First-principles data

Calculations on the aqueous cleavage of the Nb-N bond of NbO(OH)2-NHNbO(OH)2 (a cluster model of the oxidised surface of a nitride of Nb) by water (3 further explicit waters, in pure water, hydrolysis) with ωB97M-V/SMD//B3LYP-D4 (remark: this method missed its lab check; includes the metal's uptake of water; the metal may hold too few waters; forms with a further bridge, which can be much lower, were left out) yield an electronic complexation energy (reactant complex minus separated reactants) of -123.3 kJ/mol, a ΔE‡ for Nb–N cleavage relative to separated reactants of -95.1 kJ/mol and an electronic energy of the exit-channel complex relative to the separated-reactant asymptote of -178.0 kJ/mol.

With r²SCAN molecular dynamics, we obtain for one impact of a neutral 25 eV He atom on pristine Si(100) in the p(2×2) asymmetric-dimer structure (incidence along the surface normal, impact parameter 1.79 Å with respect to first-layer Si and 0.84 Å with respect to Si at 1.4 Å depth, surface temperature 0 K, depth counted downward from the top host atom) (remark: one trajectory, not a mean) a depth of the projectile at t = 12.4 fs of 1.38 angstrom, a depth of the projectile at t = 14.8 fs of 1.86 angstrom, a depth of the projectile at t = 47.7 fs of 6.20 angstrom, a depth of the projectile at t = 55.9 fs of 6.16 angstrom, a depth of the projectile at t = 142.7 fs of 6.28 angstrom and a depth of the projectile at t = 252.4 fs of 2.23 angstrom.